Q: What does PBEsol (partly with r²SCAN force constants) + T-matrix and Boltzmann transport give for Ta on Si's site in 3C-SiC (space group F-43m) (charge +1, no free-carrier scattering, 1e20 defects/cm³) (remark: the same calculation in r2SCAN missed its lab check on dopants that give free carriers; the defect's scattering is probably a little low; from a small supercell, whose images affect the defect strongly)?
A: The lattice contribution to the thermal conductivity at 200 K is 186 W/(m K), the lattice contribution to the thermal conductivity at 400 K is 129 W/(m K) and the lattice contribution to the thermal conductivity at 600 K is 97.8 W/(m K).